Computed values

At the harmonic transition-state theory on rev-vdW-DF2 level, the reaction N2H4* → NH2NH* + H* on Mo(110) precovered with 1.7 PhEt per nm² (1.75 nm² cell, PhEt: ethylbenzene) (remark: this method missed its lab check on clean surfaces' barriers; the search may have missed a lower arrangement of the layer) shows a log10 k_fwd (s⁻¹) at 200 °C of 10.3, a log10 k_fwd (s⁻¹) at 300 °C of 10.8, a log10 k_fwd (s⁻¹) at 400 °C of 11.1 and a base-10 logarithm of the per-site reverse rate constant in s⁻¹ at 300 °C and unit coverages of -2.5.

At the harmonic transition-state theory on rev-vdW-DF2 level, the conversion of adsorbed Al(C2H5)3 and adsorbed IrF6 into adsorbed Al(C2H5)3F and adsorbed IrF5 on Al/Ir-terminated IrAl(110) (remark: this method missed its lab check on barriers; a bond is so stretched that an adsorbate may be little more than its pieces; the surface itself rearranges; the barrier may be far too high, as the path may not begin at the reactant's lowest pose; only an estimate, as no saddle converged) shows a log10 k_fwd (s⁻¹ per site, unit coverages) at 200 °C of 3.9, a log10 k_fwd (s⁻¹ per site, unit coverages) at 300 °C of 5.2 and a log10 k_fwd (s⁻¹ per site, unit coverages) at 400 °C of 6.2.

According to harmonic transition-state theory on r²SCAN+rVV10//rev-vdW-DF2, the reaction Me-amd* → CH3NC(CH3)NCH2* + H* on Ni(111) (Me-amd: N,N'-dimethylacetamidinate) (remark: the same calculation in rev-vdW-DF2 missed its lab check on barriers) has a log10 k_fwd (s⁻¹) at 200 °C of 7.8, a log10 k_fwd (s⁻¹) at 300 °C of 8.7, a log10 k_fwd (s⁻¹) at 400 °C of 9.4 and a base-10 logarithm of the per-site reverse rate constant in s⁻¹ at 300 °C and unit coverages of 6.8.

At the harmonic transition-state theory on RPBE//rev-vdW-DF2 level, dissociative splitting of B2(ads) to 2 B(ads) over Si-terminated TaSi2 (10-12) (remark: the surface itself rearranges; a lower path, on which other bonds change too, may exist) shows a log10 k_fwd (s⁻¹) at 200 °C of 3.0, a log10 k_fwd (s⁻¹) at 300 °C of 4.8, a log10 k_fwd (s⁻¹) at 400 °C of 6.0 and a base-10 logarithm of the per-site reverse rate constant in s⁻¹ at 300 °C and unit coverages of 1.5.